Calculated properties

perovskite BaZrO3 supercell of 8 formula units with 1 Zr replaced by Zn and another 2 by Nb, lowest-energy configuration found, relaxed to zero stress, space group P4/m / r2SCAN+rVV10 (remark: not checked against measurements; its symmetry isn't settled) / mean distance between zirconium and its coordinating neighbours: 2.092 Å / shortest nearest-neighbour bond length at Zr sites: 2.047 Å / ECoN(Zr): 6 / largest deviation of Zr from its ideal lattice site: 0.00 Å / largest deviation of O from its ideal lattice site: 0.13 Å